Computed values

Task: estimate the vdW-DF-cx result for Na5Ca2LaN2 (Cm).
Answer: formation energy per atom -0.55 eV/atom

Task: estimate the r2SCAN meta-GGA result for HoRuAsO (P4/nmm).
Answer: formation energy per atom -2.08 eV/atom

Q: What does r2SCAN meta-GGA give for Ni3InSn2 (P6/mmm)?
A: The formation energy per atom is -0.24 eV/atom.

Q: What does DFT (PBEsol) give for Hf3SnO8 (P-43m)?
A: The formation energy per atom is -3.05 eV/atom.

Q: What does r2SCAN+rVV10 give for LaAlN2 (I-42d)?
A: The formation energy per atom is -1.48 eV/atom.

Task: estimate the r2SCAN meta-GGA result for PbSnSbO6 (P312).
Answer: formation energy per atom -1.48 eV/atom

Task: estimate the r2SCAN meta-GGA result for Ta6SnGe (Pm-3).
Answer: formation energy per atom -0.12 eV/atom

Q: What does r2SCAN meta-GGA give for Fe2Cu (I4/mmm)?
A: The formation energy per atom is 0.17 eV/atom.

Task: estimate the r2SCAN+U result for La4Ni2O9 (P2/c).
Answer: formation energy per atom -2.82 eV/atom

Task: estimate the r2SCAN meta-GGA result for Ba6CeO8 (Fm-3m).
Answer: formation energy per atom -2.97 eV/atom

Q: What does r2SCAN meta-GGA give for CsRb2Ca2VMo2O12 (C2/c)?
A: The formation energy per atom is -2.59 eV/atom.

Q: What does r2SCAN meta-GGA give for Zn4OS3 (P-43m)?
A: The formation energy per atom is -1.07 eV/atom.

Q: What does r2SCAN+rVV10 give for Bi4Se5S (P21/m)?
A: The formation energy per atom is -0.43 eV/atom.

As measured, MgB4 (Pnma) has a formation enthalpy of -105.02 kJ/mol (powder, 298.15 K, equilibrium pressure).
Q: What does r2SCAN meta-GGA give for MgB4 (Pnma)?
A: The formation energy per atom is -0.18 eV/atom.

Experimentally, MnO2 (P42/mnm) has a formation enthalpy of -124.2 kcal/mol (pyrolusite, 298 K).
Task: estimate the r2SCAN+U result for β-MnO2 (P42/mnm).
Answer: formation energy per atom -1.84 eV/atom

Task: estimate the r2SCAN+rVV10 result for Ba3P2S8 (P21/c).
Answer: formation energy per atom -1.52 eV/atom

Task: estimate the r2SCAN meta-GGA result for BaCaNb2O6 (R32).
Answer: formation energy per atom -3.04 eV/atom

Task: estimate the r2SCANh result for Zn2SnGeN4 (Pmn21).
Answer: formation energy per atom -0.21 eV/atom

Q: What does HSE06 hybrid DFT give for K7Na3Zn4Ge4S17 (P-43m)?
A: The formation energy per atom is -1.02 eV/atom.

Q: What does r2SCAN meta-GGA give for Cr3TcBe (R3m)?
A: The formation energy per atom is 0.03 eV/atom.

Q: What does r2SCAN meta-GGA give for Sr2ThNb2WO12 (C2/c)?
A: The formation energy per atom is -3.20 eV/atom.

Task: estimate the r2SCAN meta-GGA result for MgNb3O8 (P1).
Answer: formation energy per atom -2.92 eV/atom

Task: estimate the r2SCAN meta-GGA result for Sc3MgNbP5 (P63mc).
Answer: formation energy per atom -1.28 eV/atom

Task: estimate the r2SCAN meta-GGA result for Bi4Ta18O13 (P4/mmm).
Answer: formation energy per atom -1.53 eV/atom